Q: What does r2SCAN give for a (10-14)-oriented surface of rhombohedral MgAl10O16 (space group R3m) (remark: may be polar)?
A: The surface energy is 1.87 J/m².